Computed values

When MgZn<sub>3</sub>O<sub>4</sub> in P3m1 is calculated with DFT-PBEsol (remark: doubtful), the mean electronic relative permittivity is 4.529 and the long-wavelength refractive index (mean over directions) is 2.128.
When Cs2BaZrS4 in P-3m1 (at 2 GPa) is calculated with DFT-PBE, the change in volume is -6.426 %.